First-principles data

| Compound | Space group | System | Functional | Remark | Isotropic ¹⁷⁷Hf hyperfine coupling a [MHz] | Axial ¹⁷⁷Hf hyperfine coupling b (A∥ = a + 2b) [MHz] |
|---|---|---|---|---|---|---|
| monoclinic hafnia | No. 14 | interstitial N atom paired with an interstitial N atom (Nᵢ–Nᵢ), charge -1, spin 1/2, about Ci symmetry, nucleus: Hf with 7 O at 2.09 to 2.35 Å and 2 N at 2.12 to 2.82 Å, 2.12 Å from the atom with the most spin, mean of 2 alike | DD-PBE0 on HSE06 geometries | hardly checked against measurements for such a metal; the orbital term is left out, and may be large; the isotropic part lacks core polarization | 106 | 11.1 |